formula	symmetry	system	theory	result
dinickel boride (Ni$_2$B)	Pnma	(001) surface, film 9.3 angstroms in thickness	DFT-PBEsol	density of electronic states g(E) within roughly 0.2 eV on either side of the Fermi level 0.592 states/eV per atom
iron tetranitride (FeN$_4$)	P$\bar{1}$	(110) surface, film 7.1 angstroms in thickness	DFT (r2SCAN)	workfunction 5.28 eV
RuCo$_4$Si$_5$	Cmmm	-	DFT (r2SCAN)	net magnetization 0.35 μB/atom
Cr$_3$Co	Pm$\bar{3}$n	neutral point defect $\mathrm{V_{Co}}$, 32-atom host supercell	DFT-PBEsol	density of electronic states g(E) within roughly 0.4 eV on either side of the Fermi level 1.335 states/eV per atom; DOS spin polarization near E$_F$ -0.09 %; cell spin magnetic moment 8.463 Bohr magnetons; maximum spin magnetic moment on a single atom 0.660 Bohr magnetons